Computed values

Crystal; Space group; Case; Theory; Remark; Result
the gas-phase dissociative electron attachment e⁻ + SnF3I → SnF2I⁻ + F; -; -; PBE0-D3(BJ)//ωB97X-D3(BJ); not checked against measurements; thermodynamic threshold (T = 0 K) 0.44 eV
Si-N cleavage reaction in the SiN_x wet etch by aqueous HF (model cluster Si(NH2)2F-NHSiH3); -; 4 further explicit waters, etchant at 1 mol/L, associative path; PBE0-D3(BJ)/SMD//B3LYP-D4; "this method missed its lab check; probably overstates the barrier, as another protonated group would leave first; ωB97M-V's Si-N barriers are far below those from measured etch rates"; "Gibbs free energy barrier at 25 °C (largest rise from the reactants or any preceding minimum) 59.4 kJ/mol; log10 of the reaction rate per bond in 1/s from the Eyring equation at 25 °C with 1 M etchant 2.4"
outward migration of nitrogen at Mo(111); -; 1.9 N atoms/nm², from its most stable site up to 2.15 Å deep to that on the surface; BEEF-vdW + harmonic transition-state theory on rescaled rev-vdW-DF2 geometries and vibrations; -; "lg(k/s⁻¹) at 200 °C -0.4; lg(k/s⁻¹) at 300 °C 1.9; lg(k/s⁻¹) at 400 °C 3.5"
am-InGaZnO4; -; "Zn atom (bonded to 4 O; 2.61 Å from the defect) at interstitial H (charge -1; as a hydroxyl; nearest metals Zn at 2.4 Å, Zn at 2.6 Å, In at 2.8 Å, In at 2.8 Å and In at 2.9 Å)"; r²SCAN; "not checked against measurements; a learned potential made the glass; it may ionize in a larger cell; metals trap two of the electrons, and in HSE06 such forms are almost never as stable as charge +1; without the cell's charged background, about 0.2 eV higher per unit of positive charge; with the core hole its sign may differ"; "Zn 1s binding energy shift in the initial-state approximation, relative to the Zn mean in the pristine film -0.20 eV; defect-induced initial-state shift in the Zn 1s binding energy of the same atom 0.04 eV"
incorporated water (one molecule, as H2O or two hydroxyls) in amorphous In-Ga-Zn-O with [In]:[Ga]:[Zn] = 5:1:3; -; at a site beside a void where it rests at charge 0 as two hydroxyls, with O bonded to Zn at 1.93 Å, In at 2.14 Å, and O bonded to In at 2.18 Å, Zn at 2.22 Å, In at 2.25 Å; DD-PBE0; "a learned potential made the glass; not checked against measurements, and a related check on crystals missed; one site in one model"; dissociation energy ΔE_diss (intact molecule → two hydroxyls) -0.36 eV
Si; -; Se–vacancy pair, charge 0, spin 1, about C3v symmetry, nucleus: Si with 4 Si at 2.36 Å, 3.96 Å from the atom with the most spin, mean of 3 alike; PBEsol on HSE06 geometries; the ground state is unsure; local spin population from Voronoi analysis 0.027 electrons
Ta at the Σ11 (113)[1-10] symmetric tilt grain boundary in fcc Rh; -; substituting for Rh, 2.78 solute atoms per nm²; r2SCAN + Landauer transport; "this method missed its lab check on pure metals' clean boundaries; the solute hardly binds there; the solute's site lies off the boundary plane; may not be converged"; "change in specific resistance relative to the clean grain boundary 0.11 fΩ m²; specific resistance 0.304 fΩ m²; average reflection probability R 41.8 %; Landauer G/A 1.375 ×10¹⁵ S/m²"
GaN; No. 186; iron on the gallium sublattice at a threading screw dislocation with b = [0001], Burgers vector [0001], line along [0001], lowest core structure found, one defect per 10.4 Å of line; r²SCAN; an electronic state is unsure; "nearest-neighbor distance of Fe in bulk, q = 0 1.97 Å; Löwdin partial charge of Fe in the bulk for the 0 charge state 1.57 e; Hirshfeld magnetic moment of Fe in the bulk in charge state 0 3.91 μB; defect-induced volume change upon relaxation in the bulk, charge 0 0.9 Å³"
slab model of the tetragonal Hf0.5Zr0.5O2 (100) surface (P42/nmc, free-standing, 8 cation layers); -; indexed on a 3.6 × 3.6 × 5.2 Å cell, Hf and Zr in alternate planes, in-plane lattice relaxed, with areas as cut, bare; r2SCAN+rVV10; "not checked against measurements; the film left that phase as it relaxed, and what it became depends on the search"; "d_1,2 (cation layers numbered from the surface, mean of both surfaces) 1.095 Å; d_2,3 (cation layers numbered from the surface, mean of both surfaces) 2.603 Å; d_3,4 (cation layers numbered from the surface, mean of both surfaces) 1.221 Å; d_4,5 (cation layers numbered from the surface, mean of both surfaces) 2.534 Å"
wurtzite-type AlN with magnesium substituted on 25% and tin on 25% of the cation sites; -; stress-free, one quasi-random Al24Mg12Sn12N48 cell; HSE06; the same calculation in r2SCAN+rVV10 missed its lab check; k_t² 8.6 %
H interstitial near the amorphous HfO2/amorphous InGaZnO4 interface; -; 5.4 Å into the amorphous InGaZnO4 from interface 2, bonded to 1 O at charge +1, bonded to 1 O at charge -1; TASK; "one site in one model; one charge is only metastable; the H stays a proton, with its electrons on the stack's own atoms; its depth differs with its charge; the same calculation in HSE06 missed its lab check"; (+1/0) charge transition level above the a-InGaZnO4 VBM 4.01 eV
α-cristobalite SiO2(101) with 4.9 single silanols per nm²; -; "Hf atom (in C8H13HfO; bonded to O and 6 C, and to O of the surface) of the adsorbed product of the step O-H* + Hf(MeCp)2Me(OMe) → O-Hf(MeCp)Me(OMe)* + MeCpH, coverage 0.61 per nm²"; r2SCAN ΔSCF on r2SCAN+rVV10 geometries; "not checked against measurements; the product may have lower forms; less sure for a transition metal in a compound"; "core-level Hf 4f7/2 binding-energy shift (relative to Hf bonded to O and 11 C in gaseous Hf(MeCp)2Me(OMe)) 0.70 eV; initial-state part of the Hf 4f7/2 shift (relative to Hf bonded to O and 11 C in gaseous Hf(MeCp)2Me(OMe)) 0.92 eV; final-state (screening) part of the Hf 4f7/2 shift (relative to Hf bonded to O and 11 C in gaseous Hf(MeCp)2Me(OMe)) -0.22 eV"
AlSb; F-43m; B on Sb's site, charge -2; r2SCAN + T-matrix; "not checked against measurements; the defect's scattering is probably a little low; a weak resonance can come from the cell's size"; resonant frequency of phonon–defect scattering 3.2 THz
model 2 of the SiO2/Si(001) interface; -; Si dangling bond (backed by three Si, a centre of the Pb family) near the interface, 1.1 Å into the Si from interface 1, total charge 0, reaction: Si• + H2 → Si-H + H; LC-ωPBE; "one path at one site in one model; the released atom ends up bonded, not free; the same calculation in HSE06 missed its lab check"; forward barrier height 1.21 eV
amorphous Si3N4 with surface concentrations [F] = 4.3 nm⁻² and [NH] = 4.3 nm⁻²; -; "etch step (*N)2SiF2 + CH3F(g) → (*N)SiF3 + *N(CH3) (CH3F breaking the Si-N back bond; once the site has reacted with 1 HF), at the Si that starts bonded to F at 1.58, F at 1.58, N at 1.72 and N at 1.74 Å, whose 1.72 Å bond breaks, 1.16 nm² cell"; r2SCAN+rVV10; "its edge-sharing tetrahedra may be unusually reactive; one patch of a glass that a learned potential made; one site of one small amorphous model; the surface is metastable, as it has a lower form"; vibrational zero-point correction to the product energy with respect to the infinitely separated reactants 0.08 eV
amorphous HfO2 on an amorphous In3GaZn2O8 substrate; -; "Zn atom (bonded to 4 O at 1.96 to 2.00 Å and 1 Ag at 2.59 Å; bonded to the added Ag; 2.7 Å into the amorphous In3GaZn2O8 from the interface) at interstitial Ag (charge +1; 0.5 Å into the amorphous In3GaZn2O8 from the interface) in a stack"; r2SCAN ΔSCF on HSE06 geometries; "atoms' shifts narrowly missed their lab check; one small model of the interface; includes a wider rearrangement of the stack; atoms move off their sites"; Zn 2p CLS vs. the same atom with the defect absent 0.32 eV
B2 RhTi; No. 221; -; r²SCAN; "not checked against measurements; the phonons aren't converged; the lattice has imaginary phonons at 295 K in one or more functionals"; ρ₀λ figure of merit in the constant-mean-free-path approximation 5.36 ×10⁻¹⁶ Ω m²
the gas-phase ion-pair formation e⁻ + GeH2(OMe2) → GeH2⁻ + Me2O⁺ + e⁻; -; -; ωB97M-V//ωB97X-D3(BJ); not checked against measurements; thermodynamic threshold (T = 0 K) 9.40 eV
CH3C(CH2)OH adsorbed on the Co/Si termination of CoSi2(110); -; -; rev-vdW-DF2; -; "shortest C-Si distance (adsorbate C, surface Si) 1.95 Å; shortest O-Co distance (adsorbate O, surface Co) 2.15 Å; r(C–C) within the adsorbate 1.52 Å; C–O bond length in the adsorbate 1.49 Å"
vacancy-compensated Y-doped Pca2₁ ZrO2, Y on 6.25% of cation sites and vacancies on 1.56% of O sites; -; (111) film at -3% biaxial strain, one quasi-random Zr30Y2O63 cell, single domain, axis 1 the long one and 3 along the polarization as counted from fluorite; PBEsol; not checked against measurements; "piezoelectric coefficient e33 -2.75 C m⁻²; piezoelectric coefficient e31 0.02 C m⁻²; piezoelectric coefficient e32 -2.40 C m⁻²; piezoelectric coefficient e15 0.09 C m⁻²; piezoelectric coefficient e24 1.03 C m⁻²"
aqueous cleavage of the Si-O bond of Si(OCH3)2(CH=CH2)-OCH3 by acid hydrolysis with H3O⁺; -; 3 further explicit waters, etchant at 1 mol/L, associative path; ωB97M-V/SMD//B3LYP-D4; "this method missed its lab check; probably too high, as the hydronium must stay beside the bond"; "Gibbs free energy barrier at 25 °C (largest rise from the reactants or any preceding minimum) 76.9 kJ/mol; log10 of the reaction rate per bond in 1/s from the Eyring equation at 25 °C with 1 M etchant -0.7; log_10 of the per-bond second-order Eyring rate constant (M⁻¹ s⁻¹) at 25 °C in the dilute limit -0.7"
N on O's site in amorphous In-Ga-Zn oxide (In:Ga:Zn = 1:1:4); -; at an O site originally bonded to Zn at 1.87 Å, Zn at 1.92 Å, Zn at 1.93 Å, In at 2.24 Å; DD-PBE0; "a learned potential made the glass; not checked against measurements, and a related check on crystals missed; one site in one model"; "(+1/−1) CTL below the CBM 1.02 eV; (+1/−1) CTL above the VBM 2.23 eV"
gaseous ZnEtBr; -; name: bromo(ethyl)zinc; binary-encounter-Bethe (BEB) theory on Hartree-Fock orbitals with an ωB97M-V threshold; not checked against measurements; "total electron-impact ionization cross section Q_ion(10 eV) 0.00145 Å²; total electron-impact ionization cross section Q_ion(12 eV) 0.581 Å²; total electron-impact ionization cross section Q_ion(15 eV) 2.16 Å²; total electron-impact ionization cross section Q_ion(20 eV) 5.01 Å²; total electron-impact ionization cross section Q_ion(30 eV) 8.74 Å²; total electron-impact ionization cross section Q_ion(50 eV) 11.7 Å²"
gas-phase dissociative ionization e⁻ + GeMeBr2 → GeBr2⁺ + CH3 + 2 e⁻; -; -; r2SCAN-D4//ωB97X-D3(BJ); not checked against measurements; thermodynamic threshold (T = 0 K) 10.78 eV
isolated neutral Ti–I diatomic system; -; lowest electronic state found, the interaction energy over the bare nuclei's repulsion; scalar-relativistic r2SCAN; "not checked against measurements; r2SCAN's free Ti atom has a configuration that isn't the lowest in CCSD(T)"; "screening function at an interatomic distance of 1 Å 0.0107; screening function at an interatomic distance of 1.1 Å 0.00788; screening function at an interatomic distance of 1.2 Å 0.00573; screening function at an interatomic distance of 1.3 Å 0.00423; screening function at an interatomic distance of 1.4 Å 0.00307; screening function at an interatomic distance of 1.5 Å 0.00220"
amorphous Ga2O3; -; "O atom (neighbours Ga at 1.86 Å (which has 4 O), Ga at 1.88 Å (4 O), Ga at 1.92 Å (2 O); 2.72 Å from the defect) at an O vacancy holding one H (charge 0; as H on metal; the missing O was bonded to 2 Ga; nearest metals Ga at 1.2 Å, Ga at 2.2 Å, Ga at 3.2 Å, Ga at 3.5 Å and Ga at 3.5 Å)"; HSE06 on r2SCAN geometries; "not checked against measurements; a learned potential made the glass; this form is never the stable one in HSE06"; "¹⁷O a_iso -50.5 MHz; smallest-magnitude ¹⁷O A-tensor principal component -45.5 MHz; intermediate-magnitude ¹⁷O A-tensor principal component -45.7 MHz; principal ¹⁷O hyperfine coupling constant of largest magnitude -60.4 MHz"
amorphous Al2O3 on amorphous SiO2; -; "Al atom (bonded to 4 O at 1.77 to 1.98 Å and 1 Si at 2.58 Å; 1.5 Å from the defect's centre; 0.2 Å into the amorphous Al2O3 from the interface) at an O vacancy (charge 0; 0.5 Å into the amorphous SiO2 from the interface) in a stack"; HSE06 ΔSCF; "atoms' shifts narrowly missed their lab check; one small model of the interface; the frozen core made Al's shifts 12% off in test molecules"; Al 2p core-level shift with respect to the mean binding energy in the interior of a-Al2O3 without the defect -0.29 eV
CCH2CH2CCCHCHC on the (111) surface of iridium; -; -; rev-vdW-DF2; -; "shortest C-Ir distance (adsorbate C, surface Ir) 1.97 Å; longest carbon-carbon bond length in the adsorbate 1.54 Å"
amorphous indium gallium zinc oxide with an atomic ratio of In:Ga:Zn = 1:3:2; -; "O atom (bonded to 3 Ga; 2.85 Å from the defect) at an O vacancy holding one H (charge -1; as H on metal; the missing O was bonded to 3 Ga; nearest metals Ga at 1.4 Å, In at 2.1 Å, Zn at 2.4 Å, Ga at 3.3 Å and Ga at 3.4 Å)"; r²SCAN; "such values missed their lab check; a learned potential made the glass; metals trap two of the electrons, and in HSE06 such forms are almost never as stable as charge +1"; "¹⁷O quadrupolar coupling constant C_Q 5.57 MHz; ηQ 0.62"
a-SiBCN containing 8 at.% H (Si28B24N54C8H10 cell); -; reaction B-C + HF → B-F + H-C of one molecule with one B-C bond, at one 1.57 Å bond picked as typical, with the attacked B bonded to 2 N and 1 C, and the leaving C to 2 B and 2 Si at angles of 108°, 113° and 114° to the bond, in the product; r2SCAN+rVV10; "the glass is a bond-switching model; the molecule splits at another bond first"; "internuclear distance r between the attacked boron and the leaving carbon 2.77 Å; distance of the molecule's fluorine atom from the attacked boron atom 1.35 Å; internuclear distance r from the transferred H to the F of the attacking molecule 2.46 Å; leaving C–transferred H separation 1.07 Å"
MgO; Fm-3m; C on Mg's site, charge +2, C relaxed off the site, no free-carrier scattering, 1e20 defects/cm³; HSE06 (partly with r2SCAN force constants) + T-matrix and Boltzmann transport; "the same calculation in r2SCAN missed its lab check on dopants that give free carriers; the defect's scattering is probably a little low"; κ_lat at 300 K with the defect modeled as a pure force-constant perturbation 35.9 W/m·K
AlN; -; N self-interstitial, charge 0, spin 1/2, about Cs symmetry, nucleus: Al with 4 N at 1.83 to 1.88 Å, 1.83 Å from the atom with the most spin; HSE06; the isotropic part lacks core polarization; "²⁷Al isotropic hyperfine coupling constant -23.9 MHz; axial hyperfine coupling constant b of ²⁷Al with A∥ = a + 2b 0.59 MHz"